{"formula": "cubic CuTeSe", "sg": "P2₁3", "case": "(110) face, t_film = 8.9 Å", "xc": "HSE06 hybrid DFT", "mean density of states in a window of roughly ±0.2 eV centred on EF [states/eV per atom]": 0.366}